[harmonic transition-state theory on RPBE//rev-vdW-DF2] reaction Ti(N(CH3)2)Cl* → TiCl* + N(CH3)2* on Al-terminated Al3Ti(110) (remark: the program warned about an electronic state): log10 of the forward rate coefficient in s⁻¹ at 200 °C = 1.6, log10 of the forward rate coefficient in s⁻¹ at 300 °C = 3.5, log10 of the forward rate coefficient in s⁻¹ at 400 °C = 4.8, log10 of the reverse reaction rate per site in s⁻¹ at unit coverages and 300 °C = 6.0
[r2SCAN on r2SCAN+rVV10 geometries] clean Ir(111), C atom (bonded to 3 H and Si; one of 2 alike) of intact adsorbed SiMe2(NMe2)2, surface coverage 0.98 nm⁻² (remark: the hole is probably overscreened in this small cell): QTAIM charge of C in the presence of the core hole, including the hole's charge = -1.45 e, change in adsorbate Bader electron population from the ground state to the core-hole state (overestimates electron transfer) = 0.43
[r2SCAN+rVV10] 180° DW on (11-20) in wurtzite-type Al0.917Gd0.083N, armchair IDB, one randomly generated alloy supercell, N = 240 sites: cell length a (monodomain) = 3.163 angstrom, c (single domain) = 5.050 angstrom
[r2SCAN on HSE06 geometries] zinc-blende Si0.5Ge0.5, interstitial Cu atom (Cu_i), an ordered alloy, charge 0, spin 1/2, about Td symmetry, nucleus: Si with 4 Ge at 2.40 Å, 4.61 Å from the atom with the most spin, mean of 12 alike (remark: probably depends on the cell's size; the isotropic part lacks core polarization): ²⁹Si isotropic hyperfine coupling constant = -4.25 MHz, A_dip(²⁹Si) (A∥ = A_iso + 2A_dip) = -1.23 MHz
[scalar-relativistic Hartree-Fock] an isolated pair of neutral Se and Sr atoms, lowest electronic state found, classical scattering by the repulsive part of the potential, by centre-of-mass energy (remark: not checked against measurements): transport cross section at 100 eV = 4.86 Å², transport cross section at 300 eV = 2.88 Å², transport cross section at 1000 eV = 1.49 Å², transport cross section at 3000 eV = 0.786 Å²
[RPBE on r2SCAN geometries] clean W(100), one impact of a neutral 15 eV He atom, incident along the normal, on a line that passes 1.46 Å from W at the top and 1.59 Å from W at the top, slab at 0 K, at the moment of the greatest force on the projectile (remark: not checked against measurements; one trajectory, not a mean): potential energy change ΔE_pot from the resting slab and far-off projectile = 13.75 eV
[one-shot HSE06 on r2SCAN+rVV10 orbitals and geometries] freestanding (100)-oriented monoclinic ZrO2 (P21/c) thin film with a thickness of 6 cation layers, in-plane lattice constants optimized, areas taken before relaxation, unpassivated (remark: not checked against measurements; the k-mesh can miss a band edge): average ionization potential of the two surfaces = 8.29 eV, Eea averaged over the two sides = 3.16 eV, calculated energy band gap (counting any surface states) = 5.13 eV
[LAK] LiMg2Ga (Fm-3m), r2SCAN structure: ρ₀λ product (constant mean free path approximation) = 21.0 ×10⁻¹⁶ Ω m²
[transition-state theory on HSE06-D3(BJ)//r2SCAN+rVV10] native oxide of molybdenum, modeled as amorphous MoO3 with 4.1 OH per nm², reaction O-H* + Ru(EtCp)(NC4H4) → O-Ru(NC4H4)* + EtCpH (Ru(EtCp)(NC4H4) = (ethylcyclopentadienyl)(pyrrolyl)ruthenium), 1.46 nm² surface unit cell, gas-phase pressure of 10 Pa (remark: r2SCAN+rVV10 missed its lab check on sticking probabilities; one patch of a glass that a learned potential made; with estimated vibrations): base-10 logarithm of the per-site net rate in s⁻¹ at 150 °C, assuming no competing reactions = -10.4, base-10 logarithm of the per-site net rate in s⁻¹ at 250 °C, assuming no competing reactions = -7.3, base-10 logarithm of the per-site net rate in s⁻¹ at 350 °C, assuming no competing reactions = -5.7, base-10 logarithm of the per-site net rate in s⁻¹ at 450 °C, assuming no competing reactions = -4.6
[r2SCAN with spin–orbit coupling] intermetallic LiRhAl2 (Fm-3m, No. 225) (remark: not checked against measurements): squared intraband plasma frequency in energy units, ħ²ω_p² = 53.2 eV²
[HSE06 on r2SCAN geometries] F-43m SiGe containing 7.3×10²⁰ cm⁻³ of In_Ge defects (3.12% of Ge sites), neutral dopants arranged periodically in an ordered alloy, fixed undoped r2SCAN cell, without spin-orbit interaction (remark: not checked against measurements): E_VBM − EF = 0.276 eV, height of the conduction-band minimum (CBM) above the Fermi energy = 1.240 eV
[PBEsol ΔSCF on r2SCAN+rVV10 geometries] bare NiSi(010), in the setting Pnma, whose b is the shortest axis, Cl atom (bonded to Hf, and to Ni of the surface; one of 2 alike) of intact adsorbed HfCl4, coverage 0.89 per nm² (remark: its lab check passed, but had no case like this; the thin slab distorts; the surface is metastable, as it has a lower form): Fermi-referenced Cl 2p3/2 XPS binding energy calibrated to a single measured peak = 198.99 eV
[HSE06 ΔSCF on r2SCAN+rVV10 geometries] (0001) face of beta-Si3N4 bearing 6.0 NH2 and 6.0 NH species per square nanometre, C atom (in C9H21O3Ti; bonded to H, O and 2 C; one of 3 alike) of the adsorbed product of the step N-H* + Ti(OiPr)4 → N-Ti(OiPr)3* + iPrOH, surface coverage 0.67 nm⁻² (remark: its lab check passed, but had no case like this; the product may have lower forms): carbon 1s ionisation energy referred to the adsorbate-free surface's vacuum level after calibration against a single measured line = 290.86 eV
[RPBE//r2SCAN+rVV10] H-covered 4H-SiC(0001) with bilayer steps, apart from the reacting sites, reaction SiH2Cl* + H* → SiH2* + HCl(g) (elimination from an adsorbed fragment; the group's Cl leaves with the other site's H, and its Si atom bonds to that site) at an atom of a step's edge and a top atom bonded to it (C-SiH2Cl and Si-H), 2.62 nm² surface cell (remark: not checked against measurements; the initial surface has a lower form): net reaction energy to the desorbed, separated products = 2.05 eV, reaction energy with products still adsorbed = 2.03 eV
[PBEsol ΔSCF on r2SCAN geometries] monoclinic HfO2(001) between Ti3AlC(001) electrodes, O atom (bonded to 3 Hf at 2.06 to 2.22 Å; 3.0 Å from the defect's centre; 3.2 Å into the monoclinic HfO2(001) from the electrode's outer plane) at interstitial O (2.1 Å into the monoclinic HfO2(001) from the electrode's outer plane) in a stack (remark: atoms' shifts narrowly missed their lab check; one small model of the interface; includes a wider rearrangement of the stack; the stack's own moments are left out): O 1s binding energy shift with respect to the same atom without the defect = -0.19 eV, initial-state term of ΔEB(O 1s) relative to the same atom in the defect-free model = -0.23 eV, final-state contribution to the O 1s core-level shift relative to the same atom without the defect = 0.04 eV
[r2SCAN+rVV10] polar orthorhombic (Pca21) Hf0.5Zr0.5O2 with Al on 6.25% of the cation sites and Ta on 6.25% of the cation sites, stress-free, one quasi-random Hf14Zr14Al2Ta2O64 cell (remark: not checked against measurements): Hill average of the bulk modulus, KH = 202 GPa, Hill average of the shear modulus, μH = 106 GPa
[HSE06 on r2SCAN geometries] indium nitride (InN) (P63mc, No. 186), 1/3[1-100](0001) slip, glide-set slip (remark: not checked against measurements; the cell has little or no gap): γ_usf with in-plane atomic positions held fixed and relaxation along the plane normal = 1462 mJ/m², generalized stacking fault energy (GSFE) at the end of the slip path, relaxed only normal to the fault plane = 103 mJ/m²
[ωB97M-V//r2SCAN+rVV10] hydroxylated α-cristobalite SiO2(101) with 4.9 single silanols per nm², reaction O-SiH2(NEt2)* + N2O → O-SiH(NEt2)(OH)* + N2 (oxidant's insertion; following O-H* + SiH2(NEt2)2 → O-SiH2(NEt2)* + HNEt2; the grafted Si is bonded to one O of the surface), 1.63 nm² surface cell (remark: not checked against measurements): forward reaction barrier from the adsorbed state = 2.22 eV, ΔETS with reactants at infinite separation as reference = 1.95 eV, reverse reaction barrier relative to the adsorbed product state = 6.76 eV, energetic span δE, max(Ej − Ei) with state j after state i, desorption included = 2.22 eV
[r2SCAN with semicore states] non-crystalline In-Zn oxide of metal composition In:Zn = 1:3, O atom (bonded to 3 Zn at 1.86 to 1.95 Å), non-defective cell, melt-quench realization 1 (remark: such values missed their lab check; a learned potential made the glass): C_Q(¹⁷O) = 2.87 MHz
[ωB97M-V/C-PCM//B3LYP-D4] Si–Si bond scission in SiH2(SiH3)-SiH3 (Si cluster model) by aqueous F⁻ in the presence of NH4⁺, associative route in 1 M pre-associated etchant with 3 extra explicit solvent waters (remark: this method missed its lab check; the change with temperature is unreliable): log₁₀(k_TST/s⁻¹) per bond (80 °C, [preassociated etchant] = 1 M) = -4.1
[B2GP-PLYP-D3(BJ)//ωB97X-D3(BJ)] gaseous IrCp(cod), name: (1,5-cyclooctadiene)(cyclopentadienyl)iridium (remark: not checked against measurements; the ion is at best metastable): EA_ad = -0.68 eV, anion vertical electron detachment energy (VEDE) = 0.31 eV
[CCSD(T)//ωB97X-D3(BJ)] dissociative attachment process e + PdCl2 → Cl + PdCl⁻ in the gas phase (remark: not checked against measurements): reaction threshold energy from thermochemistry at 0 K = 0.11 eV
[r2SCAN+rVV10] thiophene adsorbed on bare monoclinic WO3(001), coverage 0.92 per nm², intact (remark: not checked against measurements): E_slab+ads − E_slab − E_ads,free = -0.81 eV
[HISS] N on O's site in amorphous In-Ga-Zn oxide (In:Ga:Zn = 1:4:1) (remark: a learned potential made the glass; not checked against measurements, and a related check on crystals missed; a single hole may be bound too weakly): standard deviation over sites of the effective correlation energy U = 0.66 eV
[HSE06 ΔSCF on r2SCAN+rVV10 geometries] H-terminated Si(100)-(2×1) (one H per dimer atom), surface Si atom (bonded to 3 Si, and to O of the adsorbate; level with the adsorbate-free surface's top heavy atom) beside reacted butanal (turned into C4H9O (with H from the slab, on Si)), surface coverage 0.85 nm⁻² (remark: other products may be lower): silicon 2p3/2 ionisation energy referred to the adsorbate-free surface's vacuum level after calibration against a single measured line = 104.74 eV, Si 2p3/2 binding energy shift relative to the substrate peak = 0.83 eV
[CCSD(T)//ωB97X-D3(BJ)] the gas-phase dissociative ionization e⁻ + TiMe → Ti + CH3⁺ + 2 e⁻ (remark: not checked against measurements; a ground state's spin is unsure): reaction threshold energy from thermochemistry at 0 K = 11.80 eV
[TASK on r2SCAN geometries] InGaZnO4 (R3m) with Hf on 6.25% of the Ga sites (7.7×10²⁰ cm⁻³), crystal with Ga and Zn in separate layers, periodic array of neutral dopants, at the undoped r2SCAN lattice, no spin-orbit coupling (remark: the same calculation in HSE06 missed its lab check): Fermi energy measured from the top of the valence band = 3.600 eV, upward shift of the absorption onset energy = 0.931 eV, electron optical mass = 0.406 m0, ωp (unscreened) = 1.61 eV
[r2SCAN-D4//ωB97X-D3(BJ)] the gas-phase silylation ScCl3 + Si2H6 → Sc(SiH3)Cl2 + SiH3Cl (remark: not checked against measurements; the saddle lies below the separated products): ΔH‡(298 K) relative to separated reactants on the singlet surface = 86.1 kJ/mol
[optB88-vdW//rev-vdW-DF2] Ni(CH2CHCH)Cp adsorbed on Al/Ni-terminated NiAl(110) (remark: the same calculation in rev-vdW-DF2 missed its lab check): formation energy w.r.t. Ni(s) + CH4(g) + H2(g) = 8.65 eV
[ωB97M-V//ωB97X-D3(BJ)] dissociative ionization of gaseous GaFI2 into GaFI + I⁺ + 2 e⁻ by electron impact (remark: not checked against measurements): reaction threshold energy from thermochemistry at 0 K = 13.05 eV
[HSE06 on r2SCAN geometries] amorphous InGaZnO4, Ga atom (bonded to 4 O; 3.12 Å from the defect) at interstitial H (charge -1; as a hydroxyl; nearest metals Zn at 2.3 Å, Ga at 2.3 Å, Ga at 2.5 Å, Ga at 2.6 Å and Zn at 2.9 Å) (remark: such values missed their lab check; a learned potential made the glass; it may ionize in a larger cell; metals trap two of the electrons, and in HSE06 such forms are almost never as stable as charge +1; the sign means little, as η is near 1): nuclear quadrupole coupling constant C_Q of ⁷¹Ga = 9.2 MHz
[r2SCAN with HSE06 band edges] paratellurite (tellurium dioxide), Zn atom occupying a Te lattice site (Zn_Te), Δμi = 0 for all elements, relative to the elemental phases (remark: not checked against measurements): formation energy for EF in the middle of the band gap = -0.27 eV, favored charge state for the Fermi level at the gap center = -2 e